Computed values

DFT-r2SCAN predicts that an O atom (bonded to 1 In, 2 Ga and 1 Zn; to 1 In and 2 Ga without the defect; 3.83 Å from the defect) at an O vacancy holding one H (charge -1; as H on metal; the missing O was bonded to 1 In and 2 Ga; nearest metals In at 1.7 Å, Ga at 1.9 Å, Ga at 1.9 Å, Ga at 3.2 Å and Ga at 3.6 Å) in amorphous mixed oxide of indium, gallium and zinc in the atomic proportions 1:4:1 (remark: not checked against measurements; a learned potential made the glass; metals trap two of the electrons, and in HSE06 such forms are almost never as stable as charge +1; without the cell's charged background, about 0.2 eV higher per unit of positive charge; with the core hole its sign may differ) has an initial-state ΔBE(O 1s) vs. the O mean in the defect-free film of -0.06 eV and a ΔE_B(O 1s, initial state) with respect to the same site in the defect-free cell of 0.29 eV.

DFT-r2SCAN gives an O atom (bonded to 2 Ga and 2 Zn; 2.99 Å from the defect) at an O vacancy with one H 2.1 Å away (charge -1; as H on metal; the missing O was bonded to 1 In, 1 Ga and 1 Zn; the metals nearest to the vacant site are Zn at 1.5 Å, Ga at 1.6 Å, In at 2.4 Å, Ga at 3.1 Å and Zn at 3.3 Å) in amorphous mixed oxide of indium, gallium and zinc in the atomic proportions 1:3:2 (remark: not checked against measurements; a learned potential made the glass; the structure isn't a minimum in HSE06; metals trap two of the electrons, and in HSE06 such forms are almost never as stable as charge +1; without the cell's charged background, about 0.2 eV higher per unit of positive charge; with the core hole its sign may differ) an initial-state ΔBE(O 1s) vs. the O mean in the defect-free film of 0.42 eV and a ΔE_B(O 1s, initial state) with respect to the same site in the defect-free cell of -0.18 eV.

DFT-r2SCAN predicts that an O atom (bonded to 3 In; 2.38 Å from the defect) at an O vacancy holding one H (charge -1; as H on metal; the missing O was bonded to 3 In; nearest metals In at 1.7 Å, In at 1.7 Å, In at 2.2 Å, Zn at 3.1 Å and Zn at 3.3 Å) in low-density a-InGaZnO4 model with ρ = 4.75 g·cm⁻³ (remark: not checked against measurements; a learned potential made the glass; it may ionize in a larger cell; metals trap two of the electrons, and in HSE06 such forms are almost never as stable as charge +1; without the cell's charged background, about 0.2 eV higher per unit of positive charge; with the core hole its sign may differ) has an initial-state ΔBE(O 1s) vs. the O mean in the defect-free film of -0.25 eV and a ΔE_B(O 1s, initial state) with respect to the same site in the defect-free cell of 0.33 eV.

DFT-r2SCAN gives an O atom (bonded to 2 In and 2 Zn; 3.03 Å from the defect) at an O vacancy (charge +2; the missing O was bonded to 2 In and 2 Zn; nearest metals In at 2.4 Å, Zn at 2.5 Å, Zn at 2.7 Å, In at 2.8 Å and Zn at 2.9 Å) in amorphous indium zinc oxide with an atomic In:Zn ratio of 1:2 (remark: not checked against measurements; a learned potential made the glass; includes a lasting rearrangement of the glass; without the cell's charged background, about 0.2 eV higher per unit of positive charge; with the core hole its sign may differ) an initial-state ΔBE(O 1s) vs. the O mean in the defect-free film of -0.12 eV and a ΔE_B(O 1s, initial state) with respect to the same site in the defect-free cell of -0.08 eV.

DFT-r2SCAN predicts that an O atom (bonded to 3 Ga; 3.92 Å from the defect) at an O vacancy holding two H (charge 0; as two H on metals; the missing O was bonded to 3 Ga; nearest metals Ga at 1.9 Å, Ga at 2.1 Å, Ga at 2.6 Å, Ga at 3.0 Å and Ga at 3.4 Å) in amorphous Ga-Zn oxide (Ga:Zn = 5:1) (remark: not checked against measurements; a learned potential made the glass; with the core hole its sign may differ) has an initial-state ΔBE(O 1s) vs. the O mean in the defect-free film of -0.40 eV and a ΔE_B(O 1s, initial state) with respect to the same site in the defect-free cell of 0.01 eV.

DFT-r2SCAN predicts that an O atom (bonded to 3 In; 3.20 Å from the defect) at an O vacancy (charge +2; the missing O was bonded to 3 In; nearest metals In at 2.3 Å, In at 2.4 Å, In at 3.3 Å, In at 3.4 Å and In at 4.0 Å) in amorphous In2O3 (remark: not checked against measurements; a learned potential made the glass; includes a lasting rearrangement of the glass; without the cell's charged background, about 0.2 eV higher per unit of positive charge; with the core hole its sign may differ) has an initial-state ΔBE(O 1s) vs. the O mean in the defect-free film of -0.06 eV and a ΔE_B(O 1s, initial state) with respect to the same site in the defect-free cell of -0.28 eV.

DFT-r2SCAN predicts that an O atom (bonded to 3 In and 1 Zn; 3.96 Å from the defect) at an O vacancy with one H 3.7 Å away (charge -1; as H on metal; the missing O was bonded to 2 Ga and 1 Zn; the metals nearest to the vacant site are Zn at 1.4 Å, In at 1.9 Å, Zn at 2.3 Å, Ga at 3.0 Å and Zn at 3.3 Å) in amorphous mixed oxide of indium, gallium and zinc in the atomic proportions 1:1:2 (remark: not checked against measurements; a learned potential made the glass; metals trap two of the electrons, and in HSE06 such forms are almost never as stable as charge +1; without the cell's charged background, about 0.2 eV higher per unit of positive charge; with the core hole its sign may differ) has an initial-state ΔBE(O 1s) vs. the O mean in the defect-free film of -0.49 eV and a ΔE_B(O 1s, initial state) with respect to the same site in the defect-free cell of -0.29 eV.

DFT-r2SCAN gives an O atom (bonded to 3 Ga and 1 Zn; 3.72 Å from the defect) at an O vacancy holding two H (charge +2; as one H on metal and a hydroxyl; the missing O was bonded to 2 Ga and 1 Zn; nearest metals Ga at 1.7 Å, Ga at 1.9 Å, Zn at 2.3 Å, Zn at 2.7 Å and Ga at 3.4 Å) in amorphous Ga-Zn oxide (Ga:Zn = 1:1) (remark: not checked against measurements; a learned potential made the glass; without the cell's charged background, about 0.2 eV higher per unit of positive charge; with the core hole its sign may differ) an initial-state ΔBE(O 1s) vs. the O mean in the defect-free film of 0.57 eV and a ΔE_B(O 1s, initial state) with respect to the same site in the defect-free cell of 0.54 eV.

DFT-r2SCAN gives an O atom (neighbours Ga at 1.77 Å (which has 4 O), Ga at 1.85 Å (3 O), Zn at 2.20 Å (5 O); 3.14 Å from the defect) at an O vacancy (charge 0; the missing O was bonded to 2 Ga and 2 Zn; nearest metals Ga at 1.6 Å, Ga at 1.8 Å, Zn at 2.5 Å, Zn at 2.6 Å and Zn at 2.8 Å) in amorphous gallium zinc oxide with an atomic Ga:Zn ratio of 2:1 (remark: not checked against measurements; a learned potential made the glass; with the core hole its sign may differ) an initial-state ΔBE(O 1s) vs. the O mean in the defect-free film of -0.91 eV and a ΔE_B(O 1s, initial state) with respect to the same site in the defect-free cell of -0.47 eV.

DFT-r2SCAN predicts that an O atom (bonded to 4 In; 2.93 Å from the defect) at an O vacancy holding one H (charge +1; as H on metal; the missing O was bonded to 2 In and 1 Ga; nearest metals In at 1.8 Å, In at 2.2 Å, Ga at 2.8 Å, In at 3.2 Å and In at 3.6 Å) in amorphous In-Ga-Zn oxide (In:Ga:Zn = 10:1:1) (remark: not checked against measurements; a learned potential made the glass; without the cell's charged background, about 0.2 eV higher per unit of positive charge; with the core hole its sign may differ) has an initial-state ΔBE(O 1s) vs. the O mean in the defect-free film of 0.40 eV and a ΔE_B(O 1s, initial state) with respect to the same site in the defect-free cell of -0.01 eV.

DFT-r2SCAN predicts that an O atom (bonded to 1 In, 1 Ga and 2 Zn; 3.75 Å from the defect) at interstitial H (charge -1; as a hydroxyl; nearest metals Zn at 2.3 Å, Zn at 2.4 Å, Zn at 2.5 Å, In at 2.5 Å and Zn at 2.8 Å) in amorphous mixed oxide of indium, gallium and zinc in the atomic proportions 5:1:6 (remark: not checked against measurements; a learned potential made the glass; it may ionize in a larger cell; metals trap two of the electrons, and in HSE06 such forms are almost never as stable as charge +1; without the cell's charged background, about 0.2 eV higher per unit of positive charge; with the core hole its sign may differ) has an initial-state ΔBE(O 1s) vs. the O mean in the defect-free film of -0.17 eV and a ΔE_B(O 1s, initial state) with respect to the same site in the defect-free cell of 0.12 eV.

DFT-r2SCAN predicts that an O atom (bonded to 1 Ga and 3 Zn; to 1 Ga and 2 Zn without the defect; 3.26 Å from the defect) at an O vacancy holding one H (charge -1; as H on metal; the missing O was bonded to 4 Zn; nearest metals Zn at 1.6 Å, Zn at 1.8 Å, Zn at 2.1 Å, Zn at 2.3 Å and Zn at 3.1 Å) in amorphous gallium zinc oxide with an atomic Ga:Zn ratio of 1:5 (remark: not checked against measurements; a learned potential made the glass; it may ionize in a larger cell; metals trap two of the electrons, and in HSE06 such forms are almost never as stable as charge +1; without the cell's charged background, about 0.2 eV higher per unit of positive charge; with the core hole its sign may differ) has an initial-state ΔBE(O 1s) vs. the O mean in the defect-free film of -0.01 eV and a ΔE_B(O 1s, initial state) with respect to the same site in the defect-free cell of 0.55 eV.

DFT-r2SCAN gives an O atom (bonded to 2 Ga and 1 Zn; 3.13 Å from the defect) at interstitial H (charge -1; as H on metal; nearest metals Zn at 1.6 Å, Zn at 2.0 Å, Zn at 2.7 Å, Zn at 2.9 Å and Zn at 3.0 Å) in amorphous gallium zinc oxide with an atomic Ga:Zn ratio of 1:2 (remark: not checked against measurements; a learned potential made the glass; usually not the lowest form at this charge; includes a lasting rearrangement of the glass; without the cell's charged background, about 0.2 eV higher per unit of positive charge; with the core hole its sign may differ) an initial-state ΔBE(O 1s) vs. the O mean in the defect-free film of 0.07 eV and a ΔE_B(O 1s, initial state) with respect to the same site in the defect-free cell of 0.12 eV.

DFT-r2SCAN gives an O atom (neighbours Ga at 1.81 Å (which has 4 O), Zn at 1.91 Å (4 O), In at 2.24 Å (5 O); 3.52 Å from the defect) at an O vacancy holding one H (charge -1; as H on metal; the missing O was bonded to 2 In and 2 Zn; nearest metals In at 1.7 Å, In at 2.1 Å, Zn at 2.3 Å, Zn at 2.3 Å and In at 3.2 Å) in amorphous mixed oxide of indium, gallium and zinc in the atomic proportions 4:2:3 (remark: not checked against measurements; a learned potential made the glass; metals trap two of the electrons, and in HSE06 such forms are almost never as stable as charge +1; without the cell's charged background, about 0.2 eV higher per unit of positive charge; with the core hole its sign may differ) an initial-state ΔBE(O 1s) vs. the O mean in the defect-free film of -0.30 eV and a ΔE_B(O 1s, initial state) with respect to the same site in the defect-free cell of -0.73 eV.

DFT-r2SCAN gives an O atom (bonded to 1 In, 2 Ga and 1 Zn; to 1 In, 1 Ga and 1 Zn without the defect; 3.30 Å from the defect) at interstitial H (charge +1; as a hydroxyl; nearest metals Ga at 2.6 Å, Ga at 2.6 Å, In at 2.7 Å, Zn at 2.8 Å and Ga at 2.8 Å) in amorphous mixed oxide of indium, gallium and zinc in the atomic proportions 2:3:1 (remark: not checked against measurements; a learned potential made the glass; includes a lasting rearrangement of the glass; without the cell's charged background, about 0.2 eV higher per unit of positive charge; with the core hole its sign may differ) an initial-state ΔBE(O 1s) vs. the O mean in the defect-free film of 0.62 eV and a ΔE_B(O 1s, initial state) with respect to the same site in the defect-free cell of 0.43 eV.

DFT-r2SCAN gives an O atom (bonded to 1 Ga and 2 Zn; 2.59 Å from the defect) at interstitial H (charge -1; as a hydroxyl; nearest metals In at 2.5 Å, In at 2.5 Å, Zn at 2.9 Å, In at 2.9 Å and Zn at 3.0 Å) in amorphous In-Ga-Zn oxide (In:Ga:Zn = 2:1:3) (remark: not checked against measurements; a learned potential made the glass; metals trap two of the electrons, and in HSE06 such forms are almost never as stable as charge +1; includes a lasting rearrangement of the glass; without the cell's charged background, about 0.2 eV higher per unit of positive charge; with the core hole its sign may differ) an initial-state ΔBE(O 1s) vs. the O mean in the defect-free film of 0.41 eV and a ΔE_B(O 1s, initial state) with respect to the same site in the defect-free cell of 0.03 eV.